Within transition-state theory on r2SCAN+rVV10 with PBEsol's prefactor, a single Pt adatom at an A step (with a square microfacet) of Zr(0001) (remark: this method missed its lab check on barriers; the slab's magnetism may be an artefact) is found to have a Γ_hop per path for step descent at 25 °C of 1e-10 s⁻¹, a Γ_hop per path for step descent at 100 °C of 3e-06 s⁻¹, a Γ_hop per path for step descent at 250 °C of 0.39 s⁻¹ and a Γ_hop per path for step descent at 400 °C of 270 s⁻¹.
Within HSE06, a chromium atom occupying an aluminum lattice site (Cr_Al) in wurtzite aluminum nitride (#186) (charge -2, spin 5/2, about C3v symmetry, nucleus: Al with 4 N at 1.88 to 1.89 Å, 5.1 Å from the atom with the most spin) (remark: the isotropic part lacks core polarization) is found to have a principal ²⁷Al hyperfine coupling of smallest magnitude of 2.29 MHz, an intermediate-magnitude principal value of the ²⁷Al hyperfine tensor of 2.29 MHz and a principal ²⁷Al hyperfine coupling of largest magnitude of 3.09 MHz.
Within TASK, C on O's site with added H near the interface of amorphous SiO2 on amorphous InGaZnO4 (2.5 Å into the amorphous InGaZnO4 from interface 2) (remark: one site in one model; one charge is only metastable; the glass itself may hold the carrier; the passivant doesn't stay bonded at the defect; includes a wider rearrangement of the stack; an unsure charge correction; its depth differs with its charge; the same calculation in HSE06 missed its lab check) is found to have a trap energy ET − EV for the +5/+4 transition, with respect to the a-InGaZnO4 valence band of 2.55 eV.
The reaction O-H* + O-AlMe(OiPr)* → (O)2Al(OiPr)* + CH4 (later ligand exchange; following O-H* + AlMe2(OiPr) → O-AlMe(OiPr)* + CH4; the grafted Al is bonded to one O and one OH of the surface) on Si(100)-2×1 surface with one OH and one H per dimer and all OH groups aligned on one side of the row (1.18 nm² supercell) was studied in r2SCAN+rVV10 (remark: this method missed its lab check on barriers), where its activation energy equals 0.79 eV and its reverse barrier from an intermediate equals 1.31 eV.
Within r2SCAN+rVV10, the etch step (*N)2(*NH)SiF + HF(g) → (*N)(*NH)SiF2 + *NH (HF breaking the Si-N back bond (to *N)) on β-Si3N4(0001) with a mixed termination of 6.0 NH and 6.0 F per nm² (1.50 nm² surface cell) (remark: this method missed its lab check on barriers) is found to have an energy barrier from the adsorbed reactants to the transition state of 1.07 eV and a transition-state energy minus the sum of the isolated reactant energies of 0.84 eV.
Within harmonic transition-state theory on RPBE//rev-vdW-DF2, NbI5* scission to NbI4* + I* on Si-terminated NbSi2 (10-12) precovered by 5.2 I nm⁻² (surface cell area 1.53 nm²) (remark: it may split as it lands; only an estimate, as no saddle converged; may be too fast, as any rise to the separated fragments isn't counted; the reactant is unbound in this method, so this means little) is found to have a log10 of the forward rate coefficient in s⁻¹ at 200 °C of 13.0, a log10 of the forward rate coefficient in s⁻¹ at 300 °C of 13.1 and a log10 of the forward rate coefficient in s⁻¹ at 400 °C of 13.1.
the reaction CCHCHC* → CHCHC* + C* on Ru(0001) precovered with 9.8 O per nm² (1.02 nm² cell) was studied in r2SCAN+rVV10//rev-vdW-DF2 (remark: not checked against measurements), where its ΔE_rxn (species adsorbed separately) equals 1.17 eV.
Within rev-vdW-DF2, AlCl3 on Rh(100) is found to have a nearest surface Rh distance from adsorbate Al of 2.42 Å, a nearest surface Rh distance from adsorbate Cl of 2.44 Å and a longest Al-Cl bond length in the adsorbate of 2.33 Å.
A germanium–germanium defect pair (Ge_Y–Ge_Y) in cubic yttrium oxide (charge -1, spin 1/2, on the Y site with 6 O at a mean 2.28 Å and the Y site with 6 O at a mean 2.28 Å, about C1 symmetry, nucleus: Ge with 3 O at 1.78 to 1.87 Å, part of the defect and with the most spin) was studied in DD-PBE0 on HSE06 geometries (remark: this charge is never the stable one), where its ⁷³Ge quadrupolar coupling constant equals 31.5 MHz and its local spin population from Voronoi analysis equals 0.503 electrons.
An iron atom occupying a germanium lattice site (Fe_Ge) in rutile germanium dioxide (charge 0, spin 1, about D2h symmetry, nucleus: Ge with 6 O at 1.87 to 1.91 Å, 2.86 Å from the atom with the most spin, mean of 2 alike) was studied in DD-PBE0 on HSE06 geometries, where its ⁷³Ge quadrupolar coupling constant equals 20.1 MHz and its local spin population from Voronoi analysis equals -0.001 electrons.
A potassium atom occupying an arsenic lattice site (K_As) in alpha-arsenic telluride (#12) (4i lattice site, nearest-neighbour shell of 3 Te atoms, mean separation 2.67 Å) was studied in DD-RSH-CAM (remark: a lower state may be missing; not converged with the cell's size; spin-orbit coupling matters here, and is left out; this method missed its lab check), where its (0/2-) thermodynamic transition level above the valence band edge equals 0.18 eV and its (0/2-) thermodynamic transition level below the conduction band edge equals 0.43 eV.
An O atom (bonded to 2 Ga and 1 Zn; 3.59 Å from the defect) at interstitial H (charge +1; as a hydroxyl; nearest metals Ga at 2.5 Å, Ga at 2.5 Å, Ga at 2.8 Å, Zn at 3.1 Å and Zn at 3.3 Å) in a-Ga-Zn-O (cation ratio Ga:Zn = 5:1) was studied in LAK on r2SCAN geometries (remark: such values missed their lab check; a learned potential made the glass), where its C_Q (e²qQ/h) of ¹⁷O equals 5.33 MHz.